First-principles data

Formula; Symmetry; System; Theory; Remark; Interaction energy of the pair (negative for attraction) [eV]
magnesium copper silicide (Mg7CuSi4); Cm; middle pair; CHGNet 0.3.0 (machine-learned potential); -; 0.194
Fe-Co-Ni compound Fe5CoNi2; P2/m; far pair; HSEsol; doubtful: it includes the strain energy of another functional's geometry; 0.104